| Compound | Symmetry | Theory | Remark | Energy difference ΔE with respect to the wurtzite phase [meV per atom] |
|---|---|---|---|---|
| beryllium sulphide | P-3m1 | RPA@r2SCAN | - | 144.0 |
| gallium(III) nitride | P6_3/mmc | revPBE0 | doubtful: it includes the strain energy of another functional's geometry | 647.5 |
| zinc-blende magnesium selenide | - | DFT (r2SCAN) | - | 5.31 |
| aluminum nitride | P4_2/mnm | RPA@r2SCAN | - | 36.36 |